ZrNbCAs in #164, (11-20) facet, 8.4 Å slab / PET-OMat-S (machine-learned potential) / surface energy per unit area 2.0 J/m2
CaCu2P2 in P4/nmm, (100) surface, 4.0 Å film / GGA-PBEsol / surface energy per unit area 0.9 J/m2
dihafnium nitride in #164, (11-20) facet, 14.4 Å slab / r²SCAN / surface energy per unit area 2.4 J/m2
Ti<sub>2</sub>CSb in #166, (11-20) facet, 8.0 Å slab / SevenNet-l3i5 (machine-learned potential) / surface energy per unit area 1.5 J/m2
PbSnSe<sub>2</sub> in #65, (001) facet, 15.1 Å slab / HSE (remark: doubtful: it includes the strain energy of another functional's geometry) / surface energy per unit area 0.2 J/m2
SrIr4Ga2Ge4 in I-42m, (001) surface, 8.9 Å film / HSE (remark: doubtful: it includes the strain energy of another functional's geometry) / surface energy per unit area 1.9 J/m2
Zr5Ru in C2/m, (100) surface, 15.4 Å film / GGA-PBEsol / surface energy per unit area 1.7 J/m2
RbK2PtO4 in I-4m2, (100) surface, 9.5 Å film / r²SCAN / surface energy per unit area 0.6 J/m2
Pd3CuZn in Cmcm, (001) surface, 8.1 Å film / r²SCAN / surface energy per unit area 1.6 J/m2
MgCdSeTe in R3m, (11-20) surface, 11.0 Å film / LDA (remark: doubtful: it includes the strain energy of another functional's geometry) / surface energy per unit area 0.4 J/m2
RbGeF<sub>2</sub>Cl in #11, (010) facet, 18.0 Å slab / GGA-PBEsol / surface energy per unit area 0.1 J/m2
BaZnBiSb in #139, (100) facet, 11.3 Å slab / SG4 (remark: doubtful: it includes the strain energy of another functional's geometry) / surface energy per unit area 0.6 J/m2
CsPdCl<sub>3</sub> in #72, (110) facet, 8.3 Å slab / GGA-PBEsol / surface energy per unit area 0.1 J/m2
SrZn in #62, (001) facet, 15.5 Å slab / HSE (remark: doubtful: it includes the strain energy of another functional's geometry) / surface energy per unit area 0.5 J/m2
VAu in P21/m, (010) surface, 5.5 Å film / HSEsol+SOC (remark: doubtful: it includes the strain energy of another functional's geometry) / surface energy per unit area 1.5 J/m2
Zr<sub>2</sub>CrN<sub>3</sub> in #71, (010) facet, 4.5 Å slab / PET-OMat-S (machine-learned potential) / surface energy per unit area 0.9 J/m2